Computed values

CuSc2O4 (P21/c)
functional: r²SCAN
cell volume per atom: 11 Å³ per atom

WSr2O4S (P-1)
functional: r²SCAN
cell volume per atom: 19 Å³ per atom

Ba5YO6 (C2/m)
functional: r²SCAN
calculated density: 6.16 g cm⁻³
energy relative to competing phases: 33 meV atom⁻¹
cohesive energy per atom: 5.47 eV per atom
DOS(EF): 0.16 per eV per atom

Nb2RuBa2KO9 (P-3m1)
functional: r²SCAN
bulk modulus B: 181 GPa

CoPdGa (Pnma), elements: Co and Pd
functional: r²SCAN
energy cost of the most favourable interchange of one cobalt atom and one palladium atom: -0.13 eV

Co3Si (331) surface (Fm-3m)
functional: r²SCAN
vacuum work function: 4.9 eV

Ru5Co2 (P-6)
functional: r²SCAN
cell volume per atom: 13 Å³ per atom

Mg2(CH2O2N)(BO3) (C2)
functional: HSE06
calculated lowest direct bandgap: 6.28 eV

SnCaSb2S6 (C2/c)
functional: r²SCAN
calculated density: 3.61 g cm⁻³
cohesive energy per atom: 3.50 eV per atom

V3Sb2 (P21/m)
functional: r²SCAN+rVV10
formation energy from the elements: -0.2 eV per atom

CoMn2GeC (P4/mmm)
functional: r²SCAN
maximum magnetic moment on an individual atom: 2.92 Bohr magnetons
spontaneous magnetization: 0.00 T
absolute spin polarisation at the Fermi level: 0.00 %

nitronium nitrate (nitrogen pentoxide), non-spin-polarized
functional: r²SCAN+rVV10
calculated density: 2.27 g cm⁻³
cohesive energy per atom: 3.58 eV per atom
measured: N2O5 (hexagonal, P63/mmc): density 2 g/cm³ (291 K)